{"compound": "Si-O bond cleavage in Si(OH)2-O of ring Si(OH)2O(SiH2O)4 by H2PO4⁻ in water (SiO2 cluster model)", "system": "3 further explicit waters, etchant at 1 mol/L, associative path", "method": "B3LYP-D4/C-PCM", "remark": "this method missed its lab check", "free energy difference at 25 °C between the two points that fix the ωB97M-V barrier (upper minus lower) [kJ mol⁻¹]": 54.7}
{"compound": "aqueous-phase Si–Si bond scission by water (aided by H3PO4) in the SiH(SiH3)F-SiH3 cluster model of Si", "system": "3 further explicit waters, etchant at 1 mol/L, associative path", "method": "B3LYP-D4/C-PCM", "remark": "this method missed its lab check", "free energy difference at 25 °C between the two points that fix the ωB97M-V barrier (upper minus lower) [kJ mol⁻¹]": 120.3}
{"compound": "wet-etch step in which HCl in water breaks the Zr-O bond of the ZrO2 cluster model Zr(OH)F2-OZr(OH)3", "system": "3 further explicit waters, etchant at 1 mol/L, its parts already together, a path on which the metal first binds the new group", "method": "B3LYP-D4/C-PCM", "remark": "this method missed its lab check; the metal has fewer neighbors than in many solids, so may react far more easily than its film; the metal may hold too few waters; ωB97M-V's barriers on metals are below measured ones; forms with a further bridge, which can be much lower, were left out", "free energy difference at 25 °C between the two points that fix the ωB97M-V barrier (upper minus lower) [kJ mol⁻¹]": 52.0}
{"compound": "the aqueous cleavage of the Si-Si bond of SiH(SiH3)2-SiH3 (a cluster model of silicon) by HF2⁻", "system": "2 further explicit waters, etchant at 1 mol/L, associative path", "method": "B3LYP-D4/C-PCM", "remark": "this method missed its lab check", "free energy difference at 25 °C between the two points that fix the ωB97M-V barrier (upper minus lower) [kJ mol⁻¹]": 117.5}
{"compound": "the aqueous oxidation of the Si-Si bond of SiH-Si at a corner of a ten-atom cage cut from silicon and capped with H, as on a (111) face (a cluster model of silicon) by H2O2 with F⁻", "system": "3 further explicit waters, etchant at 1 mol/L, its parts already together, multistep oxidation", "method": "B3LYP-D4/C-PCM", "remark": "this method missed its lab check", "free energy difference at 25 °C between the two points that fix the ωB97M-V barrier (upper minus lower) [kJ mol⁻¹]": 105.5}
{"compound": "H2PO4⁻-mediated Si–N bond breaking in the Si(NH2)2(OH)-NH2 cluster model of silicon nitride in water", "system": "3 further explicit waters, etchant at 1 mol/L, associative path", "method": "B3LYP-D4/C-PCM", "remark": "this method missed its lab check; ωB97M-V's Si-N barriers are far below those from measured etch rates", "free energy difference at 25 °C between the two points that fix the ωB97M-V barrier (upper minus lower) [kJ mol⁻¹]": 23.5}
{"compound": "aqueous-phase Si–Si bond scission by water (aided by NH3) in the SiH(SiH3)F-SiH3 cluster model of Si", "system": "3 further explicit waters, etchant at 1 mol/L, associative path", "method": "B3LYP-D4/C-PCM", "remark": "this method missed its lab check", "free energy difference at 25 °C between the two points that fix the ωB97M-V barrier (upper minus lower) [kJ mol⁻¹]": 61.1}
{"compound": "aqueous cleavage of the Si-Si bond of Si(OSiH3)(SiH3)(OH)-SiH3 (a cluster model of silicon with oxygen) by F⁻", "system": "3 further explicit waters, etchant at 1 mol/L, associative path", "method": "B3LYP-D4/C-PCM", "remark": "this method missed its lab check", "free energy difference at 25 °C between the two points that fix the ωB97M-V barrier (upper minus lower) [kJ mol⁻¹]": 67.7}
{"compound": "the aqueous cleavage of the Ge-Se bond of GeH2(OH)-SeGeH3 (a cluster model of GeSe) by HCl", "system": "3 further explicit waters, etchant at 1 mol/L, its parts already together, associative path", "method": "B3LYP-D4/C-PCM", "remark": "this method missed its lab check", "free energy difference at 25 °C between the two points that fix the ωB97M-V barrier (upper minus lower) [kJ mol⁻¹]": 66.8}
{"compound": "neutral W–O bond hydrolysis in WO2(OH)–OWO2OH (WO3 cluster model) in water", "system": "4 further explicit waters, in pure water, hydrolysis", "method": "B3LYP-D4/C-PCM", "remark": "this method missed its lab check; the metal has fewer neighbors than in many solids, so may react far more easily than its film; the metal may hold too few waters; ωB97M-V's barriers on metals are below measured ones; forms with a further bridge, which can be much lower, were left out", "free energy difference at 25 °C between the two points that fix the ωB97M-V barrier (upper minus lower) [kJ mol⁻¹]": 44.7}
{"compound": "aqueous cleavage of the Si-N bond of the silicon oxynitride cluster model Si(OSiH3)(NH2)2-NHSiH3 by two HF", "system": "3 further explicit waters, etchant at 1 mol/L, its parts already together, associative path", "method": "B3LYP-D4/C-PCM", "remark": "this method missed its lab check; probably overstates the barrier, as another protonated group would leave first; another path, with a much lower barrier, may be taken instead; ωB97M-V's Si-N barriers are far below those from measured etch rates", "free energy difference at 25 °C between the two points that fix the ωB97M-V barrier (upper minus lower) [kJ mol⁻¹]": 17.6}
{"compound": "neutral Ge–Si bond hydrolysis in GeH2(SiH3)–SiH3 (SiGe cluster model) in water", "system": "no further explicit waters, etchant at 1 mol/L, direct path with no adduct", "method": "B3LYP-D4/C-PCM", "remark": "this method missed its lab check; ωB97M-V's barriers for Ge and SiGe are far above those from measured etch rates", "free energy difference at 25 °C between the two points that fix the ωB97M-V barrier (upper minus lower) [kJ mol⁻¹]": 219.6}
{"compound": "wet-etch step in which H3PO4 in water breaks the Mo-O bond of the MoO3 cluster model MoO2(OH)-OMoO2OH", "system": "2 further explicit waters, etchant at 1 mol/L, a path on which the metal first binds the new group", "method": "B3LYP-D4/C-PCM", "remark": "this method missed its lab check; a lower path may exist; the metal has fewer neighbors than in many solids, so may react far more easily than its film; the metal may hold too few waters; ωB97M-V's barriers on metals are below measured ones; forms with a further bridge, which can be much lower, were left out", "free energy difference at 25 °C between the two points that fix the ωB97M-V barrier (upper minus lower) [kJ mol⁻¹]": 16.6}
{"compound": "wet-etch step in which aqueous F⁻ breaks the Hf-O bond of the HfO2 cluster model Hf(OH)3-OHf(OH)3", "system": "4 further explicit waters, etchant at 1 mol/L, a path on which the metal first binds the new group", "method": "B3LYP-D4/C-PCM", "remark": "this method missed its lab check; the metal has fewer neighbors than in many solids, so may react far more easily than its film; the metal may hold too few waters; ωB97M-V's barriers on metals are below measured ones; forms with a further bridge, which can be much lower, were left out", "free energy difference at 25 °C between the two points that fix the ωB97M-V barrier (upper minus lower) [kJ mol⁻¹]": 61.3}
{"compound": "the aqueous cleavage of the Si-C bond of SiF3-C2H5 (a cluster model of a low-k film, as made or after a plasma) by acid hydrolysis with H3O⁺", "system": "3 further explicit waters, etchant at 1 mol/L, associative path", "method": "B3LYP-D4/C-PCM", "remark": "this method missed its lab check; probably too high, as the hydronium must stay beside the bond", "free energy difference at 25 °C between the two points that fix the ωB97M-V barrier (upper minus lower) [kJ mol⁻¹]": 188.4}
{"compound": "wet-etch step in which HF in water breaks the Ge-Si bond of the SiGe cluster model GeH2(SiH3)-SiH3", "system": "1 further explicit water, etchant at 1 mol/L, direct path with no adduct", "method": "B3LYP-D4/C-PCM", "remark": "this method missed its lab check; a lower path may exist; ωB97M-V's barriers for Ge and SiGe are far above those from measured etch rates", "free energy difference at 25 °C between the two points that fix the ωB97M-V barrier (upper minus lower) [kJ mol⁻¹]": 254.7}
{"compound": "Sc–O bond cleavage in Sc(OH)F(H2O)-OSc(OH)2(H2O) (a cluster model of Sc2O3) by HF together with H3O⁺ in aqueous solution", "system": "3 further explicit waters, etchant at 1 mol/L, its parts already together, a path on which the metal first binds the new group", "method": "B3LYP-D4/C-PCM", "remark": "this method missed its lab check; another path, with a much lower barrier, may be taken instead; the metal has fewer neighbors than in many solids, so may react far more easily than its film; the metal may hold too few waters; ωB97M-V's barriers on metals are below measured ones; forms with a further bridge, which can be much lower, were left out", "free energy difference at 25 °C between the two points that fix the ωB97M-V barrier (upper minus lower) [kJ mol⁻¹]": 48.8}
{"compound": "the aqueous cleavage of the Si-N bond of SiF3-NHSiH3 (a cluster model of silicon nitride) by water (helped by H3PO4)", "system": "3 further explicit waters, etchant at 1 mol/L, associative path", "method": "B3LYP-D4/C-PCM", "remark": "this method missed its lab check; ωB97M-V's Si-N barriers are far below those from measured etch rates", "free energy difference at 25 °C between the two points that fix the ωB97M-V barrier (upper minus lower) [kJ mol⁻¹]": 24.3}
{"compound": "wet-chemical Si-Ge bond oxidation in SiGe (SiH(OH)2-GeH3 cluster) by aqueous H2O2 containing HCl", "system": "3 further explicit waters, etchant at 1 mol/L, its parts already together, multistep oxidation", "method": "B3LYP-D4/C-PCM", "remark": "this method missed its lab check; ωB97M-V's barriers for Ge and SiGe are far above those from measured etch rates", "free energy difference at 25 °C between the two points that fix the ωB97M-V barrier (upper minus lower) [kJ mol⁻¹]": 66.5}
{"compound": "aqueous-phase Ta–O bond scission in the Ta2O5 cluster model TaO(OH)2-OTaO(OH)2 by CH3COOH", "system": "3 further explicit waters, etchant at 1 mol/L, a path on which the metal first binds the new group", "method": "B3LYP-D4/C-PCM", "remark": "this method missed its lab check; the metal has fewer neighbors than in many solids, so may react far more easily than its film; the metal may hold too few waters; ωB97M-V's barriers on metals are below measured ones; forms with a further bridge, which can be much lower, were left out", "free energy difference at 25 °C between the two points that fix the ωB97M-V barrier (upper minus lower) [kJ mol⁻¹]": 46.6}
{"compound": "wet-etch step in which aqueous F⁻ breaks the Si-Ge bond of the SiGe cluster model SiF3-Ge(GeH3)3", "system": "3 further explicit waters, etchant at 1 mol/L, associative path", "method": "B3LYP-D4/C-PCM", "remark": "this method missed its lab check; rough, as its top isn't a saddle; ωB97M-V's barriers for Ge and SiGe are far above those from measured etch rates", "free energy difference at 25 °C between the two points that fix the ωB97M-V barrier (upper minus lower) [kJ mol⁻¹]": 40.0}
{"compound": "silicon nitride wet-etch step in which aqueous HF with HCl breaks the Si-N bond of the model cluster Si(OH)2F-NHSiH3", "system": "3 further explicit waters, etchant at 1 mol/L, its parts already together, associative path", "method": "B3LYP-D4/C-PCM", "remark": "this method missed its lab check; ωB97M-V's Si-N barriers are far below those from measured etch rates", "free energy difference at 25 °C between the two points that fix the ωB97M-V barrier (upper minus lower) [kJ mol⁻¹]": 30.4}
{"compound": "Ti-N bond cleavage of TiF3-NH2 by aqueous HO2⁻ with retention of its O-O bond, as a cluster model of the oxidised surface of a nitride of Ti", "system": "3 further explicit waters, etchant at 1 mol/L, a path on which the metal first binds the new group", "method": "B3LYP-D4/C-PCM", "remark": "this method missed its lab check; the metal has fewer neighbors than in many solids, so may react far more easily than its film; the metal may hold too few waters; ωB97M-V's barriers on metals are below measured ones", "free energy difference at 25 °C between the two points that fix the ωB97M-V barrier (upper minus lower) [kJ mol⁻¹]": 40.7}
{"compound": "aqueous oxidation of the Si-H bond of Si(CH3)3-H (a cluster model of hydrogen-rich SiC or SiCO) by HO2⁻", "system": "3 further explicit waters, etchant at 1 mol/L, multistep oxidation", "method": "B3LYP-D4/C-PCM", "remark": "this method missed its lab check", "free energy difference at 25 °C between the two points that fix the ωB97M-V barrier (upper minus lower) [kJ mol⁻¹]": 109.8}